crystal; symmetry; system; theory; result; experiment
CSi7; Pm, monoclinic; -; DFT (r2SCAN); "D_calc 2.499 g/cc; mean distance to the closest neighbouring atom 2.137 Å; lattice parameter a 6.038 Å; cell parameter along the b axis 3.623 Å; cell parameter along the c axis 6.337 Å; lattice parameter β (conventional cell) 90.40 °"; -
CuO; Cmc21, orthorhombic; -; DFT (PBE); "D_calc 5.689 g/cc; mean distance to the closest neighbouring atom 1.934 Å; lattice parameter a 3.152 Å; cell parameter along the b axis 5.466 Å; cell parameter along the c axis 5.391 Å; average nearest-neighbor distance at the 4-coordinate Cu site 1.964 Å"; CuO (C2/c): density 6.45 g/cm³ (298 K)
Ti; Im-3m, cubic; -; DFT (PBEsol); "D_calc 4.833 g/cc; mean distance to the closest neighbouring atom 2.775 Å; lattice parameter a 3.204 Å; average nearest-neighbor distance at the 8-coordinate Ti site 2.775 Å"; density 4.32 g/cm³ (β, high-temperature phase, measurement temperature unclear), a = 3.3 Å (bcc, high-temperature phase, above 885 C)
2H-AlP; -; -; DFT (PBE); "D_calc 2.307 g/cc; mean distance to the closest neighbouring atom 2.381 Å; lattice parameter a 3.886 Å; cell parameter along the c axis 6.379 Å; minimum nearest-neighbour distance for Al 2.381 Å"; AlP (F-43m): density 2.42 g/cm³
CuMn2AsSe4; Cm, monoclinic; -; DFT (PBEsol); "D_calc 5.205 g/cc; mean distance to the closest neighbouring atom 2.404 Å; lattice parameter a 13.90 Å; cell parameter along the b axis 4.029 Å; cell parameter along the c axis 6.451 Å; lattice parameter β (conventional cell) 94.92 °"; -
Li3Au; Fm-3m, cubic; -; DFT (PBEsol); D_calc 6.038 g/cc; -
trigonal Se; P3221; -; r2SCAN+D3(BJ); "D_calc 4.854 g/cc; mean distance to the closest neighbouring atom 2.384 Å; cell parameter along the c axis 5.021 Å; minimum nearest-neighbour distance for Se 2.384 Å"; density 4.81 g/cm³ (hexagonal chains, 298 K), a = 4.36, c = 4.96 Å (γ)
RuSi; P63/mmc, hexagonal; -; DFT (PBE); "D_calc 6.250 g/cc; mean distance to the closest neighbouring atom 2.350 Å; lattice parameter a 4.070 Å; cell parameter along the c axis 4.784 Å; minimum nearest-neighbour distance for Ru 2.350 Å"; RuSi (cubic): density 8.246 g/cm³
La2IrCuSb4; P-4m2, tetragonal; -; DFT (PBE); "D_calc 8.290 g/cc; mean distance to the closest neighbouring atom 2.963 Å; lattice parameter a 4.502 Å; cell parameter along the c axis 10.09 Å; average nearest-neighbor distance at the 4-coordinate Ir site 2.668 Å"; -
RbYCr2O6; P4/mmm, tetragonal; -; DFT (PBE); "D_calc 5.516 g/cc; mean distance to the closest neighbouring atom 2.055 Å; lattice parameter a 3.896 Å; cell parameter along the c axis 7.424 Å; average nearest-neighbor distance at the 6-coordinate Cr site 1.929 Å"; -
Mg2Co3Ni3C2; Pmmm, orthorhombic; -; DFT-LDA; "D_calc 6.895 g/cc; mean distance to the closest neighbouring atom 1.999 Å; lattice parameter a 3.710 Å; cell parameter along the b axis 3.758 Å; cell parameter along the c axis 7.350 Å"; -
Sc2InGaO6; P1; P1 order with 57% unlike pairs; DFT (PBE); "D_calc 4.923 g/cc; mean distance to the closest neighbouring atom 1.988 Å; lattice parameter a 6.047 Å; cell parameter along the b axis 6.408 Å; cell parameter along the c axis 7.253 Å"; -